Q: What does DFT-PBE give for Zr₄AlN₃ (P6₃/mmc) (constrained to the Ti₄AlN₃ lattice)?
A: The softest optical mode frequency at q = 0 (negative if unstable) is 68.67 1/cm.

Task: estimate the DFT-PBE result for Mg₂Zn₂SeTe₃ (Pmm2) (sheared by +1.8% between the [001] and [010] axes).
Answer: softest optical mode frequency at q = 0 (negative if unstable) 47.77 1/cm

Q: What does DFT (r2SCAN) give for wurtzite AlN (+2% isotropic strain within the (0001) plane)?
A: The softest optical mode frequency at q = 0 (negative if unstable) is 255.9 1/cm and the average ε∞ is 4.250.
As measured, unstrained AlN (P63mc) has an electronic permittivity of 4.6.

Task: estimate the PET-OMAD-S (machine-learned potential) result for α-GaN.
Answer: softest optical mode frequency at q = 0 (negative if unstable) 133.4 1/cm

Q: What does DFT-PBEsol give for a sheet of GaS (-1.5% biaxial strain in its plane)?
A: The softest optical mode frequency at q = 0 (negative if unstable) is 76.91 1/cm.

Task: estimate the DFT-PBE result for LuGaAl₂O₆ (R3).
Answer: softest optical mode frequency at q = 0 (negative if unstable) 141.9 1/cm, average ε∞ 3.914, n_avg (long-wavelength limit, mean over directions) 1.978 and refractive index difference ne − no -0.051

Task: estimate the r²SCAN+D3(BJ) result for BiSeBr (Pnma).
Answer: softest optical mode frequency at q = 0 (negative if unstable) 22.53 1/cm

Task: estimate the MACE-MPA-0 (machine-learned potential) result for NaLiNb₂O₆ (Cmmm).
Answer: softest optical mode frequency at q = 0 (negative if unstable) -233.6 1/cm

Task: estimate the DFT-PBE result for Ag₂CeAs₂ (P3̄m1) (-1.5% isotropic strain within the (101̄0) plane).
Answer: softest optical mode frequency at q = 0 (negative if unstable) 69.90 1/cm

Q: What does SevenNet-0 (machine-learned potential) give for PtNi₃Ge₂Si₂ (Pm)?
A: The softest optical mode frequency at q = 0 (negative if unstable) is 43.34 1/cm.

Task: estimate the PET-OMat-S (machine-learned potential) result for PtCoGe (F4̄3m).
Answer: softest optical mode frequency at q = 0 (negative if unstable) 182.9 1/cm

Task: estimate the EAM (force field) result for TiTaCu₆ (Pmm2) (remark: doubtful: it relaxed to a cell whose proportions differ from the given one's by over 8%).
Answer: softest optical mode frequency at q = 0 (negative if unstable) 90.18 1/cm

Task: estimate the DFT (LDA) result for Y3C2Br (P-3m1) (remark: doubtful).
Answer: softest optical mode frequency at q = 0 (negative if unstable) -195.6 1/cm

Task: estimate the PET-OMAD-S+D3(BJ) (machine-learned potential) result for ordered In₀.₅Ga₀.₅P (P4̄m2) (constrained to the InGaAs₂ lattice).
Answer: softest optical mode frequency at q = 0 (negative if unstable) 79.15 1/cm

Q: What does PET-OMAD-S (machine-learned potential) give for GaB₂N₂Sb (Cm)?
A: The softest optical mode frequency at q = 0 (negative if unstable) is 77.92 1/cm.

Q: What does DFT-PBEsol give for Mg₂GeSiN₄ (I4̄) (P = 10 GPa)?
A: The softest optical mode frequency at q = 0 (negative if unstable) is 272.6 1/cm, the average ε∞ is 4.663, the n_avg (long-wavelength limit, mean over directions) is 2.159 and the refractive index difference ne − no is 0.086.

Task: estimate the CHGNet 0.3.0 (machine-learned potential) result for Fe₂SbO₅ (I4₁/amd).
Answer: softest optical mode frequency at q = 0 (negative if unstable) -410.0 1/cm

Task: estimate the PET-OMat-S (machine-learned potential) result for Hf₂W₃N₅ (P6̄m2).
Answer: softest optical mode frequency at q = 0 (negative if unstable) 53.82 1/cm

Task: estimate the DFT-PBEsol result for ordered In₀.₄Ga₀.₆As (R3m) (constrained to the In₂Ga₃P₅ lattice).
Answer: softest optical mode frequency at q = 0 (negative if unstable) 18.46 1/cm

Q: What does DFT-PBE give for MgGa₂Sb₂ (R3̄m)?
A: The softest optical mode frequency at q = 0 (negative if unstable) is 53.08 1/cm.

Task: estimate the MACE-MPA-0 (machine-learned potential) result for ScRh₆AsP₃ (P6̄).
Answer: softest optical mode frequency at q = 0 (negative if unstable) 54.06 1/cm

Task: estimate the GFN1-xTB (tight binding) result for BN (P-6m2).
Answer: softest optical mode frequency at q = 0 (negative if unstable) 10.16 1/cm

Q: What does PET-MAD-S 1.6+D3(BJ) (machine-learned potential) give for wurtzite CdS (under biaxial strain of -2.4% in the (0001) plane, other dimensions fixed)?
A: The softest optical mode frequency at q = 0 (negative if unstable) is 29.48 1/cm.

Task: estimate the PET-OMat-S (machine-learned potential) result for V2STe2 (P-6m2).
Answer: softest optical mode frequency at q = 0 (negative if unstable) 79.04 1/cm